CuMnZr₂ in P4/mmm, tetragonal, P4/mmm configuration, 33% heteroatomic pairs / DFT-r2SCAN / mean atomic volume 17 Å³ per atom